| compound | space group | system | theory | remark | result |
|---|---|---|---|---|---|
| Sr4Sb2O | I4mm | - | SevenNet-l3i5 (machine-learned potential) | - | lowest zone-center optical phonon frequency (negative if imaginary) 56.91 cm-1 |
| orthorhombic HgSbS3 | Cmc21, no. 36 | - | HSE06+D3(BJ) | - | electronic DOS in a window of about ±0.2 eV centered on the Fermi energy 0.217 states/eV per atom |
| monoclinic ZnCaSrS3 | C2/c, no. 15 | - | r2SCAN meta-GGA | - | conduction-band effective mass 0.34 m₀ |
| tetragonal HgAg2O4 | I41/a, no. 88 | - | PET-OMat-S+D3(BJ) (machine-learned potential) | - | bulk modulus 99 GPa |
| tetragonal TaV | P4/nmm, no. 129 | - | DFT-LDA | - | average volume per atom 15 Å³/atom |
| tetragonal K2Cs2OCl2 | I4/mmm, no. 139 | - | MS-B86bl | - | average volume per atom 37 Å³/atom |
| tetragonal HgMgTe2 | I-42d, no. 122 | - | HSE06 hybrid DFT | - | average volume per atom 35 Å³/atom |
| orthorhombic ZnNiCoFeN | Pmmm, no. 47 | - | r2SCAN meta-GGA | doubtful: the cell and its end members may not have kept one structure | enthalpy of mixing ΔH_mix from the P4/mmm end members Fe2NiZnN and Co2NiZnN 7.703 meV/atom |
| Na3Sr3Zn3Bi2As | Imm2 | - | r2SCAN meta-GGA | - | E_f -0.5 eV/atom |
| tetragonal RuLa2Ca2 | P4/mmm, no. 123 | - | vdW-DF-C09 | - | E_f 0.0 eV/atom |
| Hf5ScRu4Ga2 | I4/mmm | - | r2SCAN meta-GGA | - | theoretical density 11.89 g/cm^3; ⟨dNN⟩ 2.787 Å; lattice parameter along the a axis 4.626 Å; c-axis length 19.33 Å; average distance from Sc to its 14 nearest neighbors 3.004 Å; average distance from Hf to its 14 nearest neighbors 3.006 Å |
| Zn2SnGeN4 | I-4 | -0.5% uniaxial strain along [001] | HSE06 hybrid DFT | - | calculated lowest direct bandgap 2.039 eV |
| trigonal Ga2Au2LaSr | P-3m1, no. 164 | - | MACE-MPA-0 (machine-learned potential) | - | bulk modulus 49 GPa |
| Sc2TeSe | P-6m2 | +3% uniaxial strain along [0001] | rSCAN | - | average volume per atom 23 Å³/atom |
| rhombohedral AlCo3Sc2 | R-3m, no. 166 | - | r2SCAN meta-GGA | - | lattice parameter along the a axis 5.041 Å; c-axis length 11.41 Å; theoretical density 5.825 g/cm^3; ⟨dNN⟩ 2.523 Å |
| cubic As4SiS8 | F-43m, no. 216 | at a pressure of 1 GPa | PET-MAD-S 1.6 (machine-learned potential) | - | average volume per atom 22 Å³/atom |
| Sc2Si2Se7 | C2/m | - | r²SCAN+rVV10 | - | hole effective mass (harmonic mean over directions) 0.505 m₀ |
| rhombohedral InPd3Ca2 | R-3m, no. 166 | - | MS-B86bl | - | average volume per atom 21 Å³/atom |
| trigonal Zn2SrGe2 | P-3m1, no. 164 | - | HSE12 | - | electronic DOS in a window of about ±0.2 eV centered on the Fermi energy 0.306 states/eV per atom |
| triclinic PN2Br5 | P1, no. 1 | - | BEEF-vdW | - | E_f -0.4 eV/atom |
| monoclinic AlIn3Sb2As2 | C2, no. 5 | at a pressure of 0.5 GPa | r2SCAN meta-GGA | without LO-TO splitting | highest optical phonon frequency at Γ 336 cm-1 |
| tetragonal Co2CaSiSb | I4mm, no. 107 | - | r²SCAN+rVV10 | - | average volume per atom 17 Å³/atom |
| tetragonal AlNb2 | I4/mmm, no. 139 | - | r²SCAN-L | - | electronic DOS in a window of about ±0.2 eV centered on the Fermi energy 1.065 states/eV per atom; ⟨vF⟩ 2.705 10⁵ m/s |
| Zn4SSe2Te | Pmm2 | - | DFT (PBEsol) | doubtful | static dielectric constant κ 11 |
| LaCu4Ag2 | I4/mmm | - | r2SCAN meta-GGA | - | theoretical density 8.700 g/cm^3; ⟨dNN⟩ 2.568 Å; lattice parameter along the a axis 6.592 Å; c-axis length 5.349 Å; average Cu-site bond length (9 nearest neighbors) 2.746 Å |
| triclinic H2InCl5 | P1, no. 1 | - | MACE-MPA-0+D3(BJ) (machine-learned potential) | - | E_f -1.0 eV/atom |
| tetragonal BeMg3N2O | P4/mmm, no. 123 | - | r2SCAN meta-GGA | - | average volume per atom 10 Å³/atom |
| orthorhombic SnAu2GeTe4 | Fmm2, no. 42 | - | r2SCAN meta-GGA | - | electronic DOS in a window of about ±0.2 eV centered on the Fermi energy 0.125 states/eV per atom |
| rhombohedral Li2RbAs | R-3m, no. 166 | - | DFT (PBEsol) | - | E_f -0.6 eV/atom |
| monoclinic ZnCd2MgO4 | Cm, no. 8 | - | MACE-MPA-0 (machine-learned potential) | - | bulk modulus 103 GPa |
| Ca2La4CoNi3 | Cm | +2% biaxial strain in the (001) plane | PET-OMat-S (machine-learned potential) | - | average volume per atom 27 Å³/atom |
| orthorhombic CrTiZr2Hf4N4 | Imm2, no. 44 | - | HSE06 hybrid DFT | - | E_f -1.1 eV/atom |